* Hf2Ti2N4SO (space group Amm2): SCAN+rVV10 (remark: doubtful: the cell and its end members may not have kept one structure) energy of mixing from HfTiN2O and HfTiN2S in the I4mm structure 69.53 meV/atom